Simulation summary

1. a-HfO2 with a surface OH coverage of 6.7 per nm², reaction O-[C4H12NSi]* + Hf(NO3)4 → O-Hf(NO3)3* + [C4H12NSi]NO3 at a full inhibitor layer of bis(dimethylamino)dimethylsilane (bound by SiMe2(NMe2)2 + H* → SiC4H12N* + C2H7N; 1.7 per nm²), cell footprint 1.19 nm², gas pressure set to 10 Pa: transition-state theory on optB88-vdW//r²SCAN+rVV10 (remark: not checked against measurements; an unconfirmed saddle; one patch of a glass that a learned potential made; with estimated vibrations) log10[k(250 °C)/s⁻¹] for the adsorbed precursor state reacting -8.0